1. trigonal GaAsO₄ (0001)/rhombohedral Al₂O₃ (0001) interface, lattice match 2: r2SCAN+rVV10 with HSE06 band edges valence band offset E_v(GaAsO₄) − E_v(Al₂O₃) -1.39 eV, conduction band offset E_c(GaAsO₄) − E_c(Al₂O₃) -4.28 eV